DFT results

According to r2SCAN+rVV10, cesium thallium scandium iodide (Cs2TlScI6) (R-3, No. 148) has a nearest neighbours (Sc–I) of 2.88 Å, a nearest neighbours (Tl–I) of 3.36 Å and a nearest neighbours (Cs–I) of 3.85 Å.
At the r²SCAN level, sodium copper chromium sulfide (NaCuCrS3) (P21/m, No. 11) shows a nearest neighbours (Cu–S) of 2.22 Å, a nearest neighbours (Cr–S) of 2.40 Å and a nearest neighbours (Na–S) of 2.87 Å.
According to r²SCAN, lithium scandium titanium sulfide (Li3Sc3TiS8) (R-3m, No. 166) has a nearest neighbours (Ti–S) of 2.46 Å, a nearest neighbours (Sc–S) of 2.57 Å and a nearest neighbours (Li–S) of 2.63 Å.
At the r2SCAN+rVV10 level, RbSmGeS4 (P21/m, No. 11) shows a nearest neighbours (Ge–S) of 2.18 Å, a nearest neighbours (Sm–S) of 2.82 Å and a nearest neighbours (Rb–S) of 3.26 Å.
According to r2SCAN+rVV10, NaSn(C2O4)F·H2O (P-1) has a nearest neighbours (H–O) of 0.97 Å, a nearest neighbours (C–O) of 1.24 Å, a nearest neighbours (Sn–F) of 2.05 Å and a nearest neighbours (Na–F) of 2.29 Å.
According to r2SCAN+U, lithium lead manganese oxide (LiPbMnO4) (Imma, No. 74) has a nearest neighbours (Li–O) of 1.93 Å, a nearest neighbours (Mn–O) of 1.96 Å and a nearest neighbours (Pb–O) of 2.15 Å.
At the r2SCAN+rVV10 level, cesium calcium vanadium sulfide (CsCaVS4) (P21/m, No. 11) shows a nearest neighbours (V–S) of 2.12 Å, a nearest neighbours (Ca–S) of 2.83 Å and a nearest neighbours (Cs–S) of 3.43 Å.
At the r2SCAN+rVV10 level, cesium gold chloride (CsAuCl2) (P63/mmc, No. 194) shows a nearest neighbours (Au–Cl) of 2.27 Å and a nearest neighbours (Cs–Cl) of 3.45 Å.